Simulation summary

| Compound | Symmetry | System | Method | Remark | Result |
|---|---|---|---|---|---|
| PtAuIn3 | P2/c | 2 + 2 superlattice | PET-MAD-S 1.6 (machine-learned potential) | - | volume 21.4 Å³ per atom |
| Fe2CoNi4W | P4/mmm | 1 + 1 superlattice | hybrid DFT (HSE06) | - | magnetic moment 1.40 μB per atom |
| LaFI2 | - | free-standing 2D crystal, bilayer, parallel stacking, I over La | HSE06+D3 | - | lattice constant a 4.286 Å; mean distance to the nearest neighbour 2.899 Å; height between the outermost atoms 12.55 Å; spacing of the two layers' centres 8.110 Å |
| tetragonal CoPd3 | I4/mmm | - | hybrid DFT (HSE06) | - | volume 14.7 Å³ per atom |
| A15 Ta3Ge | Pm-3n | - | DFT-PBEsol | - | formation energy -0.19 eV per atom |
| hexagonal Y2Co3Ru3Ni4 | P6/mmm | superlattice with 1/1 periodicity | DFT-PBEsol | doubtful | density of states within about 0.4 eV of the Fermi level 1.247 states/eV per atom |
| CoNiAu2Cu2In2 | Pmmm | 2 + 2 superlattice | DFT (r2SCAN) | not the ground state; doubtful: differences from other cells or methods may come from unequal k-meshes, smearings or other settings | mean distance to the nearest neighbour 2.712 Å; lattice constant a 4.086 Å; lattice constant b 4.088 Å; lattice constant c 14.46 Å; mean distance from Ni to its 14 nearest neighbours 2.883 Å; mean distance from Co to its 14 nearest neighbours 2.919 Å |
| orthorhombic CoAgPtNiAl4 | Pmm2 | superlattice with 2/2 periodicity | DFT-PBEsol | - | density of states within about 0.4 eV of the Fermi level 0.406 states/eV per atom |